With rev-vdW-DF2, we obtain for HCOOH* → HCO* + OH* on CO-precovered Ir(211) (9.1 CO/nm²) (1.09 nm² cell) a stretched C-O bond length in the TS geometry (bond breaking) of 1.83 Å, an absolute value of the transition-state imaginary frequency, frozen slab of 258 cm-1, a net atomic Bader charges summed over the adsorbate in the transition state of -0.34 e and a ZPVE correction to the forward barrier height of -0.11 eV.
With rev-vdW-DF2, we obtain for the CH3CCHC(CH2)O* → CH3CCHCCH2* + O* step on a θ-CuAl2(101) slab with mixed Al/Cu termination a stretched C-O bond length in the TS geometry (bond breaking) of 1.86 Å, an absolute value of the transition-state imaginary frequency, frozen slab of 350 cm-1, a net atomic Bader charges summed over the adsorbate in the transition state of -3.15 e and a ZPVE correction to the forward barrier height of -0.09 eV.